amorphous Al<sub>2</sub>O<sub>3</sub> surface at a coverage of 7.2 F atoms per nm², intact adsorbed AlMe2Cl, 0.90 nm⁻² coverage; r2SCAN on r2SCAN+rVV10 geometries (remark: one small patch, and a learned potential made the glass; the surface is metastable, as it has a lower form; a bond of the surface opens); vacuum level with the adsorbate relative to that of the adsorbate-free surface -0.14 eV
(-111)-oriented monoclinic HfO<sub>2</sub> after surface hydroxylation (2.3 × 10¹⁴ terminal and 2.3 × 10¹⁴ bridging OH groups/cm²), intact adsorbed BuPO3H2, 0.76 nm⁻² coverage; r2SCAN on r2SCAN+rVV10 geometries (remark: at best metastable, as a reacted form is lower); vacuum level with the adsorbate relative to that of the adsorbate-free surface -0.23 eV
NH<sub>2</sub>/H-terminated AlN(10-10) (one NH<sub>2</sub> on each top-layer Al, one H on each top-layer N), adsorbed product of the step N-H* + MoO2Cl2 → N-MoO2Cl* + HCl, 1.08 nm⁻² coverage; r2SCAN on r2SCAN+rVV10 geometries (remark: the product may have lower forms); vacuum level with the adsorbate relative to that of the adsorbate-free surface 1.59 eV
amorphous SiO2 with 4.1 Si-CH3 per nm², intact adsorbed AlCl3, coverage 0.69 per nm²; r2SCAN on r2SCAN+rVV10 geometries (remark: one small patch, and a learned potential made the glass); vacuum level with the adsorbate relative to that of the adsorbate-free surface 1.05 eV
Si(100)-(2×1) with two F atoms per dimer, one at each end, intact adsorbed pyridine, 0.85 nm⁻² coverage; r2SCAN on r2SCAN+rVV10 geometries (remark: at best metastable, as a reacted form is lower); vacuum level with the adsorbate relative to that of the adsorbate-free surface -1.75 eV
β-Si3N4(0001) with 6.0 NH2 and 6.0 NH per nm², adsorbed product of the step N-HfCl2(NH2)* + NH3 → N-HfCl(NH2)2* + HCl (earlier: HfCl4 binds at N-H and loses Cl as HCl, then NH3 replaces the grafted group's Cl with NH2, releasing HCl), coverage 0.67 per nm²; r2SCAN on r2SCAN+rVV10 geometries (remark: the product may have lower forms); vacuum level with the adsorbate relative to that of the adsorbate-free surface 1.00 eV
bare a-InGaZnO<sub>4</sub> surface, reacted MoO2Cl2 (split into ClMoO2 (on Ga and O) and Cl (on Zn)), 0.86 nm⁻² coverage; r2SCAN on r2SCAN+rVV10 geometries (remark: one small patch, and a learned potential made the glass; other products may be lower); vacuum level with the adsorbate relative to that of the adsorbate-free surface -0.03 eV